DFT results

compound, space group, system, method, result
sillimanite (Al2SiO5), -, "Cr-on-Si substitution (CrSi), 1/4 substitution", PBE, total spin magnetic moment of the cell 2 μ_B; maximum local spin moment 1.778 μ_B
Ba2ZrSnO6, "Fm-3m, No. 225", -, r²SCAN, heat of formation -3.06 eV/atom